[r²SCAN+rVV10 on rescaled r²SCAN geometries] titanium trialuminide (I4/mmm, #139), argon trapped by the aluminum vacancy, vacancy-trapped Ar, energetically preferred among inequivalent Al sites, 4 Ti and 8 Al nearest neighbours, vacancy creation counted, relative to Ar gas, extracted Al to the pure element (remark: not checked against measurements): heat of solution without zero-point correction = 6.15 eV, ZPE-corrected solution energy (ZPE from r2SCAN) = 6.18 eV
[optB86b-vdW on r²SCAN geometries] tantalum nitride (P-62m, #189), substitutional Sc on the Ta site, lowest-energy inequivalent site, rich limits bounded by the elemental phases or spontaneous vacancy formation, competing compounds not considered (remark: not checked against measurements; may not be converged with the cell's size): dissolution energy of Sc from bulk Sc (Ta-rich) = -1.96 eV, dissolution energy of Sc from bulk Sc (N-rich) = -4.64 eV
[PBEsol on rescaled r²SCAN geometries] vanadium disilicide (P6222, #180), nitrogen trapped by the vanadium vacancy, vacancy creation plus N insertion beside 4 Si, NH3 dissociating to supply N and give off H2, removed V at the pure element's chemical potential (remark: not checked against measurements): heat of solution without zero-point correction = 5.26 eV, ZPE-corrected solution energy (ZPE from r2SCAN) = 4.84 eV
[PBEsol on rescaled r²SCAN geometries] Pt (Fm-3m), Ar trapped at a vacancy, Ar next to 12 Pt, including the vacancy's formation, Ar taken from Ar gas (remark: not checked against measurements; run without spin, though r2SCAN would give the crystal moments): heat of solution without zero-point correction = 5.76 eV, ZPE-corrected solution energy (ZPE from r2SCAN) = 5.80 eV
[DD-PBE0 on r²SCAN geometries] added Au atom in a-HfSiO4, net charge -1, Fermi energy at midgap, cell average over ground-state sites (remark: not checked against measurements; a learned potential made the glass): solution energy relative to a free Au atom = -0.06 eV
[optB86b-vdW on r²SCAN geometries] rhodium silicide (Pnma, #62), Ga interstitial (remark: not checked against measurements; it pushes an atom of Si off its site): Ga defect formation energy (reference: elemental bulk Ga) = 2.36 eV
[RPBE on r²SCAN geometries] divanadium nitride (P-31m, #162), substitutional Ge on the vanadium site, chemical potentials bounded by the elemental phases or spontaneous vacancy formation, competing compounds not considered (remark: not checked against measurements): dissolution energy of Ge from bulk Ge (V-rich) = 3.34 eV, dissolution energy of Ge from bulk Ge (N-rich) = 2.07 eV
[r2SCAN meta-GGA] titanium disilicide (Fddd, #70), substitutional Ir on the Ti site (remark: not checked against measurements): Ir impurity formation energy, referenced to bulk Ir and bulk Ti = 0.72 eV
[r2SCAN meta-GGA] AlMo3 (Pm-3n, #223), substitutional Sn on the Mo site (remark: not checked against measurements): Sn impurity formation energy, referenced to bulk Sn and bulk Mo = 2.18 eV
[PBEsol on rescaled r²SCAN geometries] niobium diboride (P6/mmm, #191), chlorine trapped by the niobium vacancy, Cl adjacent to 10 B and 2 Nb, including the cost of creating the Nb vacancy, relative to gas-phase Cl2 and pure niobium (remark: not checked against measurements; the real crystal is probably full of vacancies, unlike this ideal one): heat of solution without zero-point correction = 7.39 eV, ZPE-corrected solution energy (ZPE from r2SCAN) = 7.43 eV
[r2SCAN meta-GGA] Os (P63/mmc), Fe on Os's site (remark: not checked against measurements): Fe defect formation energy (reference: elemental bulk Fe) = 0.54 eV
[DD-PBE0 on r²SCAN geometries] extra Sb atom in phosphosilicate glass with one P to eight Si, defect charge 0, energetically preferred site of each cell, arithmetic mean over cells (remark: not checked against measurements; the glass is a bond-switching model): solution energy relative to a free Sb atom = 0.49 eV